Crystal	Space group	Functional	Result
Ba2Pt4GaSb3	P-4m2	r²SCAN	interband contribution to ε2 at 0.5 eV 46; interband contribution to ε2 at 0.75 eV 38; interband contribution to ε2 at 1 eV 26; interband contribution to ε2 at 1.25 eV 18; interband contribution to ε2 at 1.5 eV 17; interband contribution to ε2 at 2 eV 13
Ba2Pd	Pnma	r²SCAN	shortest Ba–Pd distance 3.27 Å
C9H5Cl2NO	P2/c	r2SCAN+rVV10	number of electrons in occupied 2p states per N atom 3.4; centroid of the occupied N 2p PDOS (E_VBM = 0) -4.20 eV; number of electrons in occupied 3p states per Cl atom 5.1; centroid of the occupied Cl 3p PDOS (E_VBM = 0) -3.65 eV
Mn2Pt9Bi	P4/mmm	r²SCAN	ρλ along the worst axis 19.7 ×10⁻¹⁶ Ω m²; degree of transport spin polarisation 25 %
CsCo2PuCl8	R32	r2SCAN+U	saturation magnetisation μ_0M_s 0.033 T
NaLiMnSe3	P21/m	HSE06	theoretical band gap 0.0 eV
PtTeSe4	C2/m	r2SCAN+rVV10	me* along a 0.30 m0; electron effective mass along [010] 0.30 m0; effective electron mass along c* 0.48 m0
ordered Sr0.5Ca0.5Hf0.5Ti0.5O3	F-43m	r²SCAN	electron DOS effective mass 2.4 m0; conduction-band effective DOS at room temperature 9.1e+19 per cm³; energy separation between the two lowest conduction bands 0.00 eV; effective mass of holes 1.9 m0; density of states effective mass of holes 5.5 m0; NV (300 K) 3.2e+20 per cm³